Crystal	Space group	System	Method	Remark	Highest power factor over relaxation time (300 K) [×10¹⁰ W/(m K² s)]	Highest power factor over relaxation time (600 K) [×10¹⁰ W/(m K² s)]	Highest power factor over relaxation time (900 K) [×10¹⁰ W/(m K² s)]
CrW3O12	P1	holes	HSE06 + SOC	-	20	42	51
Cu2CdSnTe2Se2	Fmm2	p-type conduction	r2SCAN + SOC	The undoped crystal's own electrons and holes change the coefficient by 10 μV/K or more up to 10¹⁹ per cm³ at 300 K, up to 10²⁰ at 600 K and up to 10²⁰ at 900 K, and the second set's often at heavier doping and lower temperature too. Those values, of which some even have their sign reversed, hang on the overlap, and on giving electrons and holes the same relaxation time. r2SCAN can close a real gap. HSE06 gives these bands a gap of 0.39 eV	7.2	27	49
ordered In1.5Ga0.5O3	Ia-3	conduction electrons	HSE06 + SOC	-	2.0	5.5	9.9
rhodium diarsenide (RhAs2)	P2_1/c	p-type conduction	r2SCAN + SOC	The undoped crystal's own electrons and holes change the coefficient by 10 μV/K or more up to 10¹⁹ per cm³ at 600 K and up to 10²⁰ at 900 K, and the second set's often at heavier doping and lower temperature too. Those values hang on the gap, and on giving electrons and holes the same relaxation time. r2SCAN usually makes a gap too narrow. HSE06 gives these bands a gap of 0.68 eV	21	54	80
AgInTeS4	Imma	p-type conduction	HSE06 + SOC	-	26	46	54
elpasolite Na2LiAlH6	-	p-type conduction	HSE06 + SOC	-	14	40	75
Sr3TeSe2	P-3m1	conduction electrons	r2SCAN + SOC	-	10	29	51
bismuth gallium rhodium sulfide (BiGaRh2S6)	P2_1/m	conduction electrons	HSE06 + SOC	-	11	18	21